CHfMoN (P3m1); DFT (PBEsol); product of resistivity and electron mean free path, averaged over directions 16.05 10⁻¹⁶ Ω m²; ρλ figure of merit for basal-plane transport 11.25 10⁻¹⁶ Ω m²; ρ0λ along c 109.8 10⁻¹⁶ Ω m²; Poisson's ratio (Voigt–Reuss–Hill average) 0.251; longitudinal acoustic velocity (polycrystalline average) 6.854 km s⁻¹; isotropic aggregate VS 3.954 km s⁻¹